| compound | symmetry | system | theory | remark | ΔE_f [eV] |
|---|---|---|---|---|---|
| AlCu2Hf | P6_3/mmc | point defect Cu(i)[0], 32-atom simulation cell, with respect to the elemental phases | LDA | doubtful: it includes the strain energy of another functional's geometry | -0.19 |